FrCsAgScCl₆ [No. 216] / PBEsol / single-crystal elastic constant C44 12.00 GPa / νH 0.341 / polycrystalline longitudinal elastic wave velocity vl 3.310 km/s / transverse sound velocity vt of the polycrystalline aggregate 1.626 km/s / θD from the mean sound velocity 179.7 K
Tl₇Sn₃ [No. 12] / SevenNet-0 (machine-learned potential) (remark: doubtful: it relaxed to a cell whose proportions differ from the given one's by over 8%; without LO-TO splitting) / top zone-centre optical mode 90 cm^-1
NbZnPt₂ [No. 123] / r2SCAN / mean atomic volume 15.5 A^3/atom
MnAs₂ [No. 58] / HSE06 (remark: doubtful: the cell isn't fully relaxed) / ΔHf 0.07 eV/atom